DFT results

Calculations on a defect pair of a nitrogen interstitial and a nitrogen interstitial in wurtzite aluminum nitride (charge -1, spin 1/2, about C1 symmetry, nucleus: Al with 5 N at 1.93 to 2.04 Å, 2.04 Å from the atom with the most spin) with DD-PBE0 on HSE06 geometries (remark: the isotropic part lacks core polarization) yield an isotropic ²⁷Al hyperfine coupling a of -7.77 MHz and an axial ²⁷Al hyperfine coupling b (A∥ = a + 2b) of 3.80 MHz.